HSE06 predicts that interstitial O near the interface of SiO2 on the polar faces of 4H-SiC (0.7 Å into the amorphous SiO2 from interface 1, the Si face, (0001), of 4H-SiC against SiO2, bonded to 1 C + 1 Si at charge +2, bonded to 1 Si at charge -2) (remark: one site in one model; a metastable level; this method missed its lab check) has a +1/0 trap level above the valence band edge of amorphous SiO2 of 2.66 eV and a thermodynamic transition level (+1/0), energy below the conduction band minimum of amorphous SiO2 of 4.81 eV.